Relaxed structures from a DFT study of Mn substituting for Ni at the Σ5 (210)[001] symmetric tilt grain boundary in fluorite NiSi2

They can include metastable forms and reference structures, such as a clean host or a free molecule. Learned potentials proposed many of the starting structures, and made any amorphous part.

A slab (84 Ni and 168 Si atoms), relaxed in r2SCAN with the first 42 atoms held:
252
Lattice="10.7722 0 0 5.3861 12.0437 0 0 0 38.74" pbc="T T F"
Si 4.012 5.509 17.195
Si 6.872 5.541 17.186
Si 9.374 5.605 17.165
Si 12.158 5.59 17.237
Si 12.091 11.531 17.195
Si 6.681 11.626 17.165
Si 9.465 11.612 17.237
Si 14.951 11.562 17.186
Ni 5.518 3.776 17.561
Ni 10.69 3.77 17.592
Ni 7.997 9.792 17.592
Ni 13.597 9.798 17.561
Si 9.658 1.778 18.172
Si 6.965 7.8 18.172
Si 6.601 1.78 18.279
Si 3.908 7.803 18.279
Si 2.777 2.06 18.673
Si 10.856 8.082 18.673
Si 12.164 4.05 19.293
Si 4.039 4.059 19.288
Ni 2.717 5.968 19.281
Si 9.471 10.072 19.293
Si 12.118 10.081 19.288
Ni 10.796 11.989 19.281
Si 9.286 4.133 19.361
Si 6.593 10.155 19.361
Si 6.804 3.947 19.474
Si 14.883 9.969 19.474
Ni 10.624 0.05 19.753
Ni 7.931 6.073 19.753
Si 1.223 1.742 20.458
Si 4.324 1.721 20.476
Ni 6.716 1.801 20.549
Si 9.167 1.834 20.487
Si 12.403 7.743 20.476
Ni 4.023 7.823 20.549
Si 9.302 7.764 20.458
Si 6.474 7.856 20.487
Ni 10.736 3.636 21.116
Ni 8.043 9.658 21.116
Ni 5.267 3.76 21.173
Ni 13.346 9.782 21.173
Si 9.52 1.74 6.51
Si 6.822 7.76 6.508
Si 1.125 2.01 6.76
Si 9.199 8.037 6.764
Ni 8.136 5.953 7.138
Ni 5.444 11.973 7.138
Si 9.695 4.137 7.479
Si 6.624 4.195 7.549
Si 7.005 10.156 7.478
Si 14.701 10.216 7.549
Si 4.1 4.176 7.63
Si 12.178 10.198 7.631
Ni 12.166 4.106 7.698
Ni 9.477 10.13 7.699
Ni 8.036 2.369 8.144
Ni 5.341 8.391 8.144
Ni 2.887 2.253 8.202
Ni 10.965 8.274 8.203
Si 4.139 0.368 8.55
Si 12.217 6.389 8.549
Si 6.695 0.51 8.59
Si 4.002 6.531 8.589
Si 1.441 0.541 8.799
Si 9.407 0.556 8.765
Si 6.713 6.579 8.766
Si 9.52 6.562 8.799
Ni 5.393 4.838 9.514
Ni 10.761 4.781 9.517
Ni 8.068 10.803 9.516
Ni 13.471 10.86 9.514
Si 1.408 3.005 9.841
Si 9.487 9.028 9.842
Si 6.736 3.005 9.9
Si 9.411 2.983 9.895
Si 4.043 9.028 9.9
Si 6.717 9.005 9.894
Si 4.092 2.991 9.952
Si 12.171 9.012 9.952
Ni 5.421 1.167 10.507
Ni 13.501 7.189 10.507
Ni 10.791 1.209 10.558
Ni 8.098 7.231 10.559
Si 4.043 5.433 11.185
Si 6.76 5.442 11.185
Si 9.427 5.426 11.176
Si 12.159 5.428 11.155
Si 6.734 11.448 11.175
Si 9.466 11.45 11.155
Si 12.122 11.455 11.185
Si 14.839 11.463 11.185
Ni 8.084 3.612 11.748
Ni 5.391 9.633 11.747
Ni 2.722 3.62 11.785
Ni 10.801 9.642 11.785
Si 1.361 1.839 12.322
Si 4.071 1.802 12.291
Si 6.747 1.8 12.296
Si 9.442 1.826 12.323
Si 4.054 7.822 12.296
Si 6.749 7.848 12.323
Si 12.15 7.824 12.291
Si 9.44 7.861 12.322
Ni 2.719 0.042 12.958
Ni 8.091 0.036 12.978
Ni 5.398 6.057 12.978
Ni 10.798 6.064 12.958
Si 6.736 4.248 13.523
Si 9.453 4.26 13.517
Si 6.76 10.282 13.517
Si 14.815 10.27 13.523
Si 4.057 4.247 13.581
Si 12.136 4.255 13.566
Si 9.443 10.277 13.566
Si 12.136 10.269 13.581
Ni 5.41 2.418 14.076
Ni 10.776 2.451 14.103
Ni 13.488 8.44 14.076
Ni 8.083 8.473 14.103
Si 1.378 0.691 14.747
Si 9.429 0.665 14.745
Si 6.736 6.687 14.745
Si 9.457 6.713 14.747
Si 6.756 0.646 14.756
Si 4.039 0.672 14.778
Si 4.063 6.668 14.756
Si 12.118 6.694 14.778
Ni 8.097 4.904 15.271
Ni 5.404 10.926 15.271
Ni 2.702 4.897 15.37
Ni 10.781 10.919 15.37
Si 4.079 3.053 15.94
Si 6.773 3.056 15.857
Si 9.421 3.098 15.859
Si 4.079 9.078 15.856
Si 6.728 9.12 15.859
Si 12.159 9.076 15.94
Si 12.105 3.087 15.955
Si 9.412 9.109 15.956
Ni 2.688 1.305 16.555
Ni 8.096 1.273 16.566
Ni 5.403 7.295 16.565
Ni 10.767 7.327 16.555
Si 12.15 5.452 21.5
Si 4.003 5.65 21.483
Si 9.465 11.47 21.511
Si 12.075 11.665 21.484
Si 9.385 5.472 21.583
Si 6.689 11.492 21.585
Si 6.712 5.463 21.664
Si 14.796 11.481 21.667
Ni 2.715 1.211 22.198
Ni 10.789 7.24 22.198
Ni 8.156 1.217 22.424
Ni 5.468 7.255 22.418
Si 1.353 3.006 22.838
Si 6.725 3 22.772
Si 14.801 9.025 22.783
Si 4.013 3.03 22.868
Si 9.457 3.02 22.926
Si 6.777 9.043 22.947
Si 9.428 9.029 22.857
Si 12.093 9.055 22.878
Ni 2.667 4.872 23.345
Ni 8.106 4.831 23.436
Ni 5.416 10.847 23.445
Ni 10.749 10.883 23.374
Si 1.389 0.589 24.02
Si 4.034 0.613 24.01
Si 9.463 6.62 24.02
Si 12.111 6.643 24.006
Si 6.743 0.578 24.082
Si 9.467 0.577 24.111
Si 4.04 6.617 24.059
Si 6.783 6.616 24.1
Ni 5.393 2.39 24.627
Ni 13.464 8.412 24.64
Ni 10.838 2.378 24.678
Ni 8.151 8.403 24.728
Si 4.05 4.212 25.162
Si 6.737 4.179 25.216
Si 9.463 4.189 25.23
Si 12.143 4.22 25.19
Si 9.468 10.236 25.235
Si 12.124 10.224 25.215
Si 14.822 10.192 25.237
Si 6.763 10.213 25.255
Ni 5.39 5.982 25.836
Ni 10.795 6.009 25.793
Ni 8.11 12.022 25.807
Ni 13.478 11.98 25.891
Si 4.075 1.77 26.427
Si 6.739 1.757 26.43
Si 12.151 7.793 26.447
Si 1.38 1.748 26.457
Si 9.456 1.74 26.451
Si 4.047 7.8 26.451
Si 6.752 7.755 26.494
Si 9.457 7.761 26.512
Ni 2.728 3.577 26.934
Ni 8.102 3.539 26.995
Ni 5.4 9.565 27.022
Ni 10.819 9.588 27.03
Si 6.737 5.33 27.628
Si 4.042 5.363 27.615
Si 9.433 5.361 27.588
Si 12.179 5.386 27.555
Si 6.732 11.388 27.603
Si 9.476 11.404 27.591
Si 12.152 11.386 27.724
Si 14.827 11.354 27.711
Ni 10.795 1.111 28.21
Ni 5.414 1.155 28.203
Ni 13.499 7.189 28.222
Ni 8.073 7.086 28.278
Si 1.387 2.909 28.786
Si 4.006 2.919 28.808
Si 9.474 2.913 28.83
Si 9.41 8.936 28.825
Si 6.758 2.93 28.867
Si 6.769 8.958 28.862
Si 12.146 8.973 28.908
Si 4.08 9.003 28.991
Ni 10.836 4.711 29.189
Ni 8.11 10.777 29.242
Ni 5.361 4.686 29.302
Ni 13.474 10.792 29.453
Si 4.033 0.473 29.984
Si 4.155 6.535 29.992
Si 12.081 6.485 29.98
Si 6.791 0.627 30.131
Si 9.476 0.551 30.12
Si 1.256 0.402 30.24
Si 6.785 6.399 30.239
Si 9.402 6.364 30.192
Ni 10.678 8.244 30.55
Ni 2.661 2.252 30.552
Ni 8.163 2.469 30.588
Ni 5.532 8.305 30.629
Si 6.619 4.126 31.234
Si 9.667 4.133 31.175
Si 12.09 4.092 31.153
Si 6.898 10.116 31.194
Si 9.358 10.098 31.18
Si 4.115 4.035 31.291
Si 12.136 10.002 31.289
Ni 2.737 5.88 31.598
Ni 10.752 11.839 31.644
Si 3.867 7.861 32.09
Si 4.207 1.648 32.196
Si 12.248 7.729 32.242

A slab (1 Mn, 83 Ni and 168 Si atoms, net moment 4.4 μB), relaxed in r2SCAN with the first 42 atoms held:
252
Lattice="10.7722 0 0 5.3861 12.0437 0 0 0 38.74" pbc="T T F"
Si 4.012 5.509 17.195
Si 6.872 5.541 17.186
Si 9.374 5.605 17.165
Si 12.158 5.59 17.237
Si 12.091 11.531 17.195
Si 6.681 11.626 17.165
Si 9.465 11.612 17.237
Si 14.951 11.562 17.186
Ni 5.518 3.776 17.561
Ni 10.69 3.77 17.592
Ni 7.997 9.792 17.592
Ni 13.597 9.798 17.561
Si 9.658 1.778 18.172
Si 6.965 7.8 18.172
Si 6.601 1.78 18.279
Si 3.908 7.803 18.279
Si 2.777 2.06 18.673
Si 10.856 8.082 18.673
Si 12.164 4.05 19.293
Si 4.039 4.059 19.288
Ni 2.717 5.968 19.281
Si 9.471 10.072 19.293
Si 12.118 10.081 19.288
Ni 10.796 11.989 19.281
Si 9.286 4.133 19.361
Si 6.593 10.155 19.361
Si 6.804 3.947 19.474
Si 14.883 9.969 19.474
Ni 10.624 0.05 19.753
Ni 7.931 6.073 19.753
Si 1.223 1.742 20.458
Si 4.324 1.721 20.476
Ni 6.716 1.801 20.549
Si 9.167 1.834 20.487
Si 12.403 7.743 20.476
Ni 4.023 7.823 20.549
Si 9.302 7.764 20.458
Si 6.474 7.856 20.487
Ni 10.736 3.636 21.116
Ni 8.043 9.658 21.116
Ni 5.267 3.76 21.173
Ni 13.346 9.782 21.173
Si 7.088 8.102 6.434
Si 9.414 1.716 6.466
Si 0.981 2.146 6.812
Ni 10.747 0.006 7.156
Si 8.927 9.252 7.367
Si 9.936 3.917 7.485
Si 6.513 4.191 7.549
Si 6.617 10.2 7.536
Si 12.435 9.968 7.582
Si 14.793 10.175 7.574
Si 4.037 4.222 7.668
Ni 12.288 4.227 7.713
Ni 10.428 10.861 7.739
Ni 7.979 2.416 8.137
Ni 2.814 2.315 8.231
Ni 5.379 8.325 8.197
Ni 10.89 8.342 8.198
Si 6.909 6.512 8.458
Si 6.662 0.441 8.601
Si 12.222 6.465 8.567
Si 3.965 6.567 8.625
Si 9.423 6.554 8.6
Si 1.464 0.533 8.748
Si 4.108 0.586 8.701
Si 9.315 0.594 8.766
Ni 8.206 10.731 9.285
Ni 10.753 4.797 9.491
Ni 5.371 4.867 9.519
Ni 13.522 10.811 9.506
Si 1.378 3.029 9.874
Si 6.713 3.043 9.908
Si 9.415 2.964 9.892
Si 9.497 8.945 9.94
Si 4.079 8.982 9.934
Si 6.747 8.997 9.907
Si 4.087 3.008 9.968
Si 12.15 8.996 9.965
Ni 5.428 1.203 10.548
Ni 10.82 1.163 10.528
Ni 8.079 7.2 10.538
Ni 13.467 7.203 10.549
Si 9.428 5.433 11.141
Si 6.806 11.402 11.076
Si 9.465 11.437 11.099
Si 6.751 5.432 11.179
Si 12.135 5.431 11.154
Si 4.038 5.456 11.195
Si 14.856 11.444 11.193
Si 12.133 11.45 11.159
Ni 8.108 3.599 11.743
Ni 2.715 3.62 11.783
Ni 5.436 9.637 11.755
Ni 10.787 9.649 11.799
Si 1.36 1.823 12.313
Si 4.069 1.81 12.318
Si 6.758 1.808 12.314
Si 9.457 1.802 12.304
Si 4.064 7.827 12.308
Si 6.754 7.821 12.314
Si 9.43 7.841 12.325
Si 12.139 7.831 12.319
Ni 2.72 0.02 12.907
Ni 8.089 0.025 12.969
Ni 5.395 6.049 12.994
Ni 10.788 6.063 12.957
Si 6.745 4.243 13.515
Si 9.455 4.258 13.512
Si 6.768 10.283 13.525
Si 14.835 10.271 13.517
Si 4.051 4.244 13.584
Si 12.131 4.255 13.564
Si 9.44 10.274 13.575
Si 12.133 10.27 13.583
Ni 5.413 2.426 14.091
Ni 10.776 2.441 14.092
Ni 13.498 8.449 14.081
Ni 8.085 8.46 14.099
Si 1.382 0.678 14.724
Si 9.427 0.659 14.743
Si 6.758 0.645 14.752
Si 4.039 0.666 14.754
Si 4.064 6.667 14.764
Si 6.732 6.68 14.752
Si 9.457 6.704 14.755
Si 12.12 6.696 14.775
Ni 8.097 4.897 15.273
Ni 5.406 10.925 15.279
Ni 2.696 4.898 15.371
Ni 10.78 10.921 15.373
Si 4.08 3.057 15.943
Si 6.774 3.055 15.86
Si 9.425 3.093 15.854
Si 4.082 9.078 15.861
Si 6.731 9.116 15.857
Si 12.162 9.078 15.941
Si 12.103 3.083 15.951
Si 9.415 9.108 15.955
Ni 2.69 1.301 16.539
Ni 8.097 1.271 16.564
Ni 5.402 7.296 16.572
Ni 10.77 7.328 16.555
Si 12.155 5.45 21.509
Si 4 5.649 21.488
Si 9.464 11.471 21.506
Si 12.08 11.669 21.484
Si 9.383 5.472 21.584
Si 6.691 11.494 21.584
Si 6.711 5.465 21.664
Si 14.791 11.485 21.666
Ni 2.716 1.217 22.195
Ni 10.793 7.238 22.199
Ni 8.157 1.228 22.425
Ni 5.464 7.252 22.425
Si 1.356 3.013 22.841
Si 6.72 3.004 22.781
Si 9.432 9.033 22.847
Si 14.801 9.028 22.782
Si 4.014 3.036 22.877
Si 9.462 3.026 22.931
Si 6.771 9.048 22.937
Si 12.095 9.056 22.875
Ni 8.103 4.832 23.438
Ni 2.669 4.87 23.369
Ni 5.413 10.855 23.441
Ni 10.752 10.89 23.362
Si 1.391 0.597 24.015
Si 4.038 0.62 24.004
Si 9.464 6.618 24.018
Si 12.111 6.643 24.011
Si 6.737 0.591 24.077
Si 9.474 0.591 24.108
Si 4.043 6.616 24.077
Si 6.78 6.613 24.108
Ni 5.383 2.396 24.647
Ni 13.464 8.419 24.643
Ni 10.851 2.39 24.687
Ni 8.153 8.408 24.701
Si 4.045 4.216 25.196
Si 6.739 4.182 25.225
Si 9.459 4.192 25.235
Si 12.154 4.223 25.223
Si 6.767 10.214 25.242
Si 9.468 10.241 25.216
Si 12.125 10.236 25.195
Si 14.82 10.203 25.229
Ni 10.791 6.007 25.798
Ni 8.113 12.024 25.791
Ni 5.395 5.981 25.867
Ni 13.476 12.001 25.873
Si 4.069 1.77 26.448
Si 9.455 1.755 26.449
Si 12.146 7.791 26.441
Si 1.4 1.759 26.463
Si 6.734 1.77 26.45
Si 4.041 7.799 26.452
Si 6.753 7.776 26.466
Si 9.461 7.777 26.483
Ni 2.739 3.581 27.006
Ni 8.097 3.551 27.004
Ni 5.402 9.572 27.01
Ni 10.818 9.6 27.003
Si 9.42 5.38 27.592
Si 12.15 5.38 27.582
Si 6.739 11.397 27.585
Si 9.466 11.408 27.585
Si 6.746 5.344 27.663
Si 4.066 5.363 27.665
Si 12.149 11.382 27.676
Si 14.831 11.362 27.681
Ni 10.808 1.119 28.188
Ni 5.404 1.157 28.226
Ni 8.079 7.136 28.231
Ni 13.482 7.173 28.213
Si 1.355 2.929 28.827
Si 9.469 2.897 28.83
Si 9.414 8.968 28.804
Si 4.043 2.944 28.881
Si 6.779 2.942 28.905
Si 4.073 8.985 28.944
Si 6.753 8.961 28.861
Si 12.123 8.957 28.881
Ni 10.78 4.739 29.235
Ni 8.096 10.786 29.238
Ni 5.406 4.734 29.398
Ni 13.477 10.753 29.414
Si 4.008 0.479 30.016
Si 6.814 0.519 30.02
Si 12.054 6.515 29.989
Si 4.106 6.563 30.004
Si 9.522 0.46 30.085
Si 6.789 6.518 30.145
Si 1.257 0.404 30.226
Si 9.335 6.409 30.188
Ni 10.656 8.275 30.546
Ni 2.632 2.279 30.587
Ni 8.209 2.281 30.585
Ni 5.488 8.346 30.624
Si 9.578 4.099 31.173
Si 12.03 4.118 31.191
Si 6.898 10.133 31.197
Si 9.353 10.133 31.176
Si 4.052 4.114 31.276
Si 12.144 10.028 31.254
Mn 6.766 4.14 31.454
Ni 2.68 5.926 31.625
Ni 10.803 11.893 31.662
Si 3.806 7.926 32.068
Si 6.678 1.67 32.223
Si 4.26 1.811 32.205
Si 12.197 7.782 32.259

A slab (84 Ni and 168 Si atoms), relaxed in r2SCAN with the first 42 atoms held:
252
Lattice="10.7722 0 0 5.3861 12.0437 0 0 0 38.74" pbc="T T F"
Si 4.012 5.509 17.195
Si 6.872 5.541 17.186
Si 9.374 5.605 17.165
Si 12.158 5.59 17.237
Si 12.091 11.531 17.195
Si 6.681 11.626 17.165
Si 9.465 11.612 17.237
Si 14.951 11.562 17.186
Ni 5.518 3.776 17.561
Ni 10.69 3.77 17.592
Ni 7.997 9.792 17.592
Ni 13.597 9.798 17.561
Si 9.658 1.778 18.172
Si 6.965 7.8 18.172
Si 6.601 1.78 18.279
Si 3.908 7.803 18.279
Si 2.777 2.06 18.673
Si 10.856 8.082 18.673
Si 12.164 4.05 19.293
Si 4.039 4.059 19.288
Ni 2.717 5.968 19.281
Si 9.471 10.072 19.293
Si 12.118 10.081 19.288
Ni 10.796 11.989 19.281
Si 9.286 4.133 19.361
Si 6.593 10.155 19.361
Si 6.804 3.947 19.474
Si 14.883 9.969 19.474
Ni 10.624 0.05 19.753
Ni 7.931 6.073 19.753
Si 1.223 1.742 20.458
Si 4.324 1.721 20.476
Ni 6.716 1.801 20.549
Si 9.167 1.834 20.487
Si 12.403 7.743 20.476
Ni 4.023 7.823 20.549
Si 9.302 7.764 20.458
Si 6.474 7.856 20.487
Ni 10.736 3.636 21.116
Ni 8.043 9.658 21.116
Ni 5.267 3.76 21.173
Ni 13.346 9.782 21.173
Si 7.083 8.107 6.433
Si 9.414 1.723 6.466
Si 0.98 2.152 6.812
Ni 10.745 0.012 7.156
Si 8.925 9.249 7.367
Si 9.935 3.924 7.486
Si 6.511 4.197 7.549
Si 6.615 10.206 7.537
Si 12.432 9.975 7.584
Si 14.791 10.181 7.574
Si 4.035 4.228 7.668
Ni 12.288 4.233 7.713
Ni 10.422 10.862 7.743
Ni 7.978 2.423 8.137
Ni 2.813 2.32 8.232
Ni 5.377 8.331 8.197
Ni 10.89 8.347 8.2
Si 6.906 6.517 8.459
Si 6.659 0.447 8.6
Si 12.222 6.471 8.567
Si 3.964 6.573 8.626
Si 9.421 6.559 8.598
Si 1.463 0.539 8.748
Si 4.107 0.591 8.701
Si 9.313 0.6 8.766
Ni 8.206 10.736 9.285
Ni 10.752 4.802 9.492
Ni 5.37 4.872 9.52
Ni 13.521 10.817 9.505
Si 1.377 3.034 9.875
Si 6.712 3.048 9.909
Si 9.414 2.969 9.892
Si 4.078 8.988 9.935
Si 6.746 9.002 9.908
Si 9.496 8.95 9.941
Si 4.085 3.014 9.969
Si 12.15 9.002 9.966
Ni 5.427 1.208 10.549
Ni 10.819 1.168 10.528
Ni 8.078 7.205 10.538
Ni 13.467 7.208 10.55
Si 9.427 5.437 11.141
Si 6.806 11.406 11.076
Si 9.464 11.442 11.1
Si 6.75 5.436 11.179
Si 12.134 5.436 11.154
Si 4.037 5.46 11.195
Si 14.856 11.448 11.193
Si 12.132 11.455 11.159
Ni 8.107 3.603 11.743
Ni 2.714 3.625 11.783
Ni 5.435 9.642 11.755
Ni 10.786 9.654 11.799
Si 1.36 1.827 12.313
Si 4.068 1.814 12.318
Si 6.758 1.812 12.314
Si 9.457 1.806 12.305
Si 4.064 7.831 12.309
Si 6.753 7.825 12.315
Si 9.43 7.845 12.325
Si 12.138 7.835 12.32
Ni 2.719 0.024 12.908
Ni 8.089 0.029 12.969
Ni 5.394 6.052 12.994
Ni 10.788 6.067 12.958
Si 6.744 4.247 13.515
Si 9.455 4.261 13.513
Si 6.768 10.286 13.525
Si 14.834 10.274 13.517
Si 4.051 4.247 13.584
Si 12.13 4.259 13.565
Si 9.439 10.277 13.576
Si 12.133 10.273 13.584
Ni 5.412 2.429 14.091
Ni 10.776 2.444 14.092
Ni 8.084 8.463 14.099
Ni 13.497 8.452 14.081
Si 1.381 0.68 14.725
Si 9.427 0.661 14.743
Si 6.757 0.647 14.752
Si 4.039 0.669 14.754
Si 4.063 6.669 14.764
Si 6.732 6.682 14.752
Si 9.457 6.706 14.755
Si 12.119 6.699 14.775
Ni 8.097 4.899 15.274
Ni 5.405 10.927 15.28
Ni 2.695 4.899 15.371
Ni 10.78 10.923 15.373
Si 4.079 3.059 15.943
Si 6.774 3.056 15.86
Si 9.424 3.094 15.854
Si 4.082 9.079 15.861
Si 6.73 9.117 15.857
Si 12.161 9.08 15.941
Si 12.103 3.084 15.951
Si 9.415 9.109 15.955
Ni 2.69 1.301 16.54
Ni 8.097 1.272 16.564
Ni 5.402 7.296 16.572
Ni 10.77 7.328 16.555
Si 12.154 5.45 21.507
Si 4 5.648 21.488
Si 9.465 11.471 21.508
Si 12.079 11.667 21.485
Si 9.385 5.472 21.584
Si 6.691 11.494 21.584
Si 6.711 5.464 21.664
Si 14.792 11.484 21.667
Ni 2.717 1.215 22.197
Ni 10.792 7.239 22.198
Ni 8.154 1.224 22.425
Ni 5.466 7.252 22.419
Si 1.355 3.01 22.841
Si 6.719 3.001 22.781
Si 9.433 9.032 22.85
Si 14.802 9.027 22.782
Si 4.014 3.034 22.876
Si 9.461 3.022 22.929
Si 6.773 9.045 22.939
Si 12.095 9.056 22.876
Ni 8.104 4.828 23.436
Ni 2.667 4.869 23.363
Ni 5.417 10.852 23.441
Ni 10.753 10.888 23.366
Si 1.393 0.592 24.019
Si 4.039 0.617 24.008
Si 9.465 6.616 24.015
Si 12.114 6.645 24.008
Si 6.737 0.59 24.084
Si 9.472 0.585 24.108
Si 4.041 6.616 24.067
Si 6.783 6.613 24.1
Ni 5.382 2.394 24.645
Ni 13.467 8.419 24.64
Ni 10.847 2.381 24.683
Ni 8.154 8.403 24.707
Si 4.043 4.213 25.189
Si 6.74 4.179 25.226
Si 9.463 4.187 25.231
Si 12.149 4.216 25.214
Si 6.769 10.212 25.245
Si 9.469 10.236 25.221
Si 12.127 10.232 25.2
Si 14.824 10.2 25.23
Ni 5.392 5.984 25.843
Ni 10.796 6.006 25.789
Ni 8.117 12.018 25.796
Ni 13.479 11.994 25.875
Si 12.147 7.791 26.437
Si 1.397 1.749 26.46
Si 9.461 1.744 26.456
Si 4.071 1.769 26.455
Si 6.739 1.769 26.453
Si 4.046 7.801 26.453
Si 6.751 7.767 26.475
Si 9.461 7.77 26.489
Ni 8.108 3.545 26.999
Ni 2.724 3.572 26.99
Ni 5.407 9.572 27.01
Ni 10.816 9.593 27.008
Si 6.748 5.342 27.634
Si 4.04 5.365 27.621
Si 9.419 5.381 27.577
Si 12.147 5.379 27.58
Si 6.75 11.385 27.597
Si 9.477 11.407 27.589
Si 12.155 11.374 27.682
Si 14.845 11.361 27.68
Ni 10.824 1.109 28.198
Ni 5.419 1.156 28.229
Ni 8.074 7.122 28.241
Ni 13.477 7.173 28.204
Si 1.345 2.945 28.831
Si 9.476 2.891 28.824
Si 9.428 8.947 28.819
Si 4.013 2.927 28.88
Si 6.783 2.969 28.939
Si 6.769 8.954 28.86
Si 12.144 8.961 28.884
Si 4.097 8.963 28.969
Ni 10.763 4.755 29.227
Ni 8.117 10.78 29.249
Ni 5.354 4.733 29.299
Ni 13.502 10.738 29.407
Si 4 0.506 29.997
Si 6.845 0.493 30.024
Si 4.112 6.54 29.975
Si 12.096 6.486 30.004
Si 9.531 0.44 30.107
Si 9.368 6.448 30.145
Si 1.261 0.382 30.235
Si 6.802 6.374 30.213
Ni 8.239 2.242 30.58
Ni 2.595 2.281 30.596
Ni 5.542 8.279 30.623
Ni 10.71 8.284 30.563
Ni 6.807 4.099 31.088
Si 9.475 4.137 31.126
Si 11.967 4.106 31.194
Si 6.928 10.088 31.2
Si 9.394 10.146 31.183
Si 4.321 4.033 31.328
Si 12.146 10.082 31.266
Ni 2.753 5.823 31.617
Ni 10.787 11.968 31.651
Si 6.434 2.018 32.005
Si 3.917 7.779 32.108
Si 12.311 7.785 32.214
Si 4.05 1.68 32.269
